{"formula": "TiV3Co4Ge4", "sg": "Pm", "xc": "MACE-MPA-0 (machine-learned potential)", "remark": "without LO-TO splitting", "highest phonon wavenumber at q = 0 (without LO–TO splitting) [cm^-1]": 302}
{"formula": "LiNbRuPb", "sg": "#216", "xc": "GAM", "remark": "without LO-TO splitting", "highest phonon wavenumber at q = 0 (without LO–TO splitting) [cm^-1]": 425}
{"formula": "TaNb5W4Co2", "sg": "#107", "xc": "PET-OMat-S (machine-learned potential)", "remark": "without LO-TO splitting", "highest phonon wavenumber at q = 0 (without LO–TO splitting) [cm^-1]": 241}
{"formula": "Hg2ZnSb2", "sg": "#156", "xc": "GGA-PBEsol", "remark": "without LO-TO splitting", "highest phonon wavenumber at q = 0 (without LO–TO splitting) [cm^-1]": 128}
{"formula": "CuTlTe2", "sg": "#115", "xc": "GGA-PBEsol", "remark": "without LO-TO splitting", "highest phonon wavenumber at q = 0 (without LO–TO splitting) [cm^-1]": 173}
{"formula": "In2CS", "sg": "#115", "xc": "GGA-PBEsol", "remark": "without LO-TO splitting", "highest phonon wavenumber at q = 0 (without LO–TO splitting) [cm^-1]": 565}
{"formula": "Y4Ag3Cd", "sg": "#123", "xc": "PET-MAD-S 1.6 (machine-learned potential)", "remark": "without LO-TO splitting", "highest phonon wavenumber at q = 0 (without LO–TO splitting) [cm^-1]": 159}
{"formula": "CoCuAl", "sg": "#156", "xc": "GGA-PBEsol", "remark": "without LO-TO splitting", "highest phonon wavenumber at q = 0 (without LO–TO splitting) [cm^-1]": 348}
{"formula": "magnesium hexafluorostannate", "sg": "#225", "xc": "MACE-MPA-0 (machine-learned potential)", "remark": "without LO-TO splitting", "highest phonon wavenumber at q = 0 (without LO–TO splitting) [cm^-1]": 631}
{"formula": "NiRu2Cu5", "sg": "#47", "xc": "PET-OMat-S (machine-learned potential)", "remark": "without LO-TO splitting", "highest phonon wavenumber at q = 0 (without LO–TO splitting) [cm^-1]": 267}
{"formula": "TaPt", "sg": "#221", "xc": "GGA-PBEsol", "remark": "without LO-TO splitting", "highest phonon wavenumber at q = 0 (without LO–TO splitting) [cm^-1]": 39}
{"formula": "VMoPd10", "sg": "#12", "xc": "PET-OMat-S (machine-learned potential)", "remark": "without LO-TO splitting", "highest phonon wavenumber at q = 0 (without LO–TO splitting) [cm^-1]": 226}
{"formula": "Au3InBi", "sg": "P3m1", "xc": "PET-OMat-S (machine-learned potential)", "remark": "without LO-TO splitting", "highest phonon wavenumber at q = 0 (without LO–TO splitting) [cm^-1]": 124}
{"formula": "BaGa2Se2Te2", "sg": "#66", "xc": "HISS", "remark": "without LO-TO splitting", "highest phonon wavenumber at q = 0 (without LO–TO splitting) [cm^-1]": 277}
{"formula": "UNi4Al", "sg": "#216", "case": "+3% biaxial strain in the (001) plane", "xc": "r²SCAN", "remark": "without LO-TO splitting", "highest phonon wavenumber at q = 0 (without LO–TO splitting) [cm^-1]": 361}
{"formula": "Ga7As4Sb3", "sg": "#146", "xc": "SevenNet-l3i5 (machine-learned potential)", "remark": "without LO-TO splitting", "highest phonon wavenumber at q = 0 (without LO–TO splitting) [cm^-1]": 214}
{"formula": "Co2Pt2Ni3", "sg": "#166", "xc": "EAM (force field)", "remark": "without LO-TO splitting", "highest phonon wavenumber at q = 0 (without LO–TO splitting) [cm^-1]": 295}
{"formula": "YAu2Ga2", "sg": "P4/nmm", "xc": "SevenNet-0 (machine-learned potential)", "remark": "without LO-TO splitting", "highest phonon wavenumber at q = 0 (without LO–TO splitting) [cm^-1]": 221}
{"formula": "Y2TaNbSn2", "sg": "#115", "xc": "HSE", "remark": "without LO-TO splitting", "highest phonon wavenumber at q = 0 (without LO–TO splitting) [cm^-1]": 214}
{"formula": "Mg2CoAl", "sg": "#194", "xc": "PET-OMat-S (machine-learned potential)", "remark": "without LO-TO splitting", "highest phonon wavenumber at q = 0 (without LO–TO splitting) [cm^-1]": 343}
{"formula": "La6FeCoSn2", "sg": "#107", "xc": "SevenNet-l3i5 (machine-learned potential)", "remark": "doubtful; without LO-TO splitting", "highest phonon wavenumber at q = 0 (without LO–TO splitting) [cm^-1]": 190}
{"formula": "VFe3", "sg": "#223", "xc": "GGA-PBEsol", "remark": "doubtful; without LO-TO splitting", "highest phonon wavenumber at q = 0 (without LO–TO splitting) [cm^-1]": 365}
{"formula": "Ag5Zn2", "sg": "#2", "xc": "PET-OMat-S (machine-learned potential)", "remark": "without LO-TO splitting", "highest phonon wavenumber at q = 0 (without LO–TO splitting) [cm^-1]": 154}
{"formula": "In2Al4As5Bi", "sg": "#156", "xc": "SOGGA", "remark": "without LO-TO splitting", "highest phonon wavenumber at q = 0 (without LO–TO splitting) [cm^-1]": 359}
{"formula": "magnesium boron nitride", "sg": "#123", "case": "+1.5% biaxial strain in the (100) plane, other dimensions held", "xc": "GGA-PBEsol", "remark": "without LO-TO splitting", "highest phonon wavenumber at q = 0 (without LO–TO splitting) [cm^-1]": 1717}
{"formula": "Fe3SiO", "sg": "Cmcm", "xc": "GGA-PBEsol", "remark": "without LO-TO splitting", "highest phonon wavenumber at q = 0 (without LO–TO splitting) [cm^-1]": 673}
{"formula": "MgPb3SnSe5", "sg": "#160", "xc": "MACE-MPA-0 (machine-learned potential)", "remark": "without LO-TO splitting", "highest phonon wavenumber at q = 0 (without LO–TO splitting) [cm^-1]": 231}
{"formula": "C12H4I4O2S4", "sg": "P-1", "xc": "PET-MAD-S 1.6+D3(BJ) (machine-learned potential)", "remark": "without LO-TO splitting", "highest phonon wavenumber at q = 0 (without LO–TO splitting) [cm^-1]": 3170}
{"formula": "SrB6", "sg": "Pm-3m", "case": "-0.75% uniaxial strain along [110]", "xc": "r²SCAN", "remark": "without LO-TO splitting", "highest phonon wavenumber at q = 0 (without LO–TO splitting) [cm^-1]": 1215}
{"formula": "W3Ru4Ti", "sg": "#139", "xc": "HISS", "remark": "without LO-TO splitting", "highest phonon wavenumber at q = 0 (without LO–TO splitting) [cm^-1]": 342}
{"formula": "PtPdSi", "sg": "#129", "xc": "PET-OMAD-S (machine-learned potential)", "remark": "without LO-TO splitting", "highest phonon wavenumber at q = 0 (without LO–TO splitting) [cm^-1]": 451}
{"formula": "Nb2MoSi2", "sg": "P4/mbm", "xc": "PET-OMat-S (machine-learned potential)", "remark": "without LO-TO splitting", "highest phonon wavenumber at q = 0 (without LO–TO splitting) [cm^-1]": 462}